crystal, symmetry, system, theory, remark, result
GaAl4As2P3, I-4m2, -, TM, doubtful, electron effective mass 0.35 mₑ
2H-WSe2, P63/mmc, +0.75% biaxial strain in the (0001) plane, r2SCAN+D3(BJ), -, wavenumber of the lowest-lying optical phonon at the Brillouin zone centre (negative if imaginary) 22.41 cm⁻¹
AgHgPTe4, "Pc, monoclinic", -, hybrid DFT (HSE06), -, calculated band gap Eg 1.14 eV
Rh5Ge3, "Cmmm, orthorhombic", -, DFT-PBEsol, -, formation energy per atom -0.46 eV per atom
MgGeN2, R3m, -, DFT-PBEsol, -, shear modulus (VRH average) 69.54 GPa; aggregate Young's modulus Y (VRH) 178.6 GPa; C11 259.8 GPa; C12 93.28 GPa; C13 59.04 GPa
Cd2Fe3Si, R-3m, +0.8% biaxial strain in the (0001) plane, mBEEF, -, net magnetization 1.24 μ_B/atom
ordered W0.5Mo0.5C, "Amm2, orthorhombic", -, SCAN, doubtful: it includes the strain energy of another functional's geometry, formation energy per atom -0.14 eV per atom
RhRu2Al3, "P4/mmm, tetragonal", -, r2SCAN-L, -, cell volume per atom 13.4 Å^3/atom
Sr4SnAs, "Cmcm, orthorhombic", -, PBEsol0, doubtful, calculated band gap Eg 0.47 eV
LuAlCO, R-3m, -, DFT (r2SCAN), -, directional harmonic mean hole mass ⟨1/mh*⟩⁻¹ 0.403 mₑ
Sc3TaO, "Pm-3m, cubic", -, SCAN+rVV10, -, cell volume per atom 17.0 Å^3/atom
Sr2Si2AsP3, C2, -, HLE16, doubtful, electron effective mass 0.54 mₑ